Computed values

## tetragonal InGaAs2(100) [zincblende (110)] covered by cubic Pd3Sn(100)
r²SCAN+rVV10 results
remark: this method failed a lab check: work of separation
ideal work of separation: 2.36 J/m²

## monoclinic Ni3Sn4(001) covered by cubic Al(100)
r²SCAN+rVV10 results
ideal work of separation: 2.22 J/m²
shortest distance across the interface: 2.49 Å
contact potential difference Φ(Al) − Φ(Ni3Sn4): 0.0220 eV

## monoclinic Al2O3(100) covered by cubic AlP(110)
r²SCAN+rVV10 results
ideal work of separation: 0.524 J/m²
shortest distance across the interface: 1.89 Å
interface dipole potential step ΔV: 1.04 eV

## cubic Ca(100) covered by tetragonal TiAlN2(001) [rock salt (100)]
r²SCAN+rVV10 results
ideal work of separation: 0.841 J/m²
shortest distance across the interface: 2.79 Å
contact potential difference Φ(TiAlN2) − Φ(Ca): -1.20 eV

## HfO2(110) [Pca21] covered by cubic AlAs(110)
r²SCAN+rVV10 results
ideal work of separation: 1.34 J/m²
shortest distance across the interface: 1.78 Å
interface dipole potential step ΔV: 2.07 eV

## Im-3m Li(100) on P4/mmm TiAlN2(001) [rock salt (100)]
r²SCAN+rVV10 results
ideal work of separation: 1.58 J/m²
shortest distance across the interface: 2.01 Å
contact potential difference Φ(Li) − Φ(TiAlN2): 1.36 eV

## orthorhombic Ta3N5(001) covered by rhombohedral RbTmS2(0001)
r²SCAN+rVV10 results
ideal work of separation: 0.255 J/m²
shortest distance across the interface: 3.29 Å
interface dipole potential step ΔV: -1.65 eV

## Fd-3m ZnGa2O4(111) on P42/mmc PtS(110)
r²SCAN+rVV10 results
ideal work of separation: 1.78 J/m²
shortest distance across the interface: 2.06 Å
interface dipole potential step ΔV: -1.48 eV

## monoclinic Pt5Se4(001) covered by cubic Cu(111)
r²SCAN+rVV10 results
ideal work of separation: 1.98 J/m²
shortest distance across the interface: 2.38 Å
contact potential difference Φ(Cu) − Φ(Pt5Se4): -0.444 eV

## orthorhombic SrGa2Te4(010) covered by rhombohedral YOF(0001)
r²SCAN+rVV10 results
ideal work of separation: 0.409 J/m²
shortest distance across the interface: 2.48 Å
interface dipole potential step ΔV: -0.518 eV

## Fm-3m HoTe(100) on R3m GeTe(11-20)
r²SCAN+rVV10 results
remark: this method failed a lab check: work of separation
ideal work of separation: 0.623 J/m²

## Fdd2 Au2O3(010) on Pnma YAlO3(001)
r²SCAN+rVV10 results
ideal work of separation: 2.44 J/m²
shortest distance across the interface: 2.00 Å
interface dipole potential step ΔV: 0.155 eV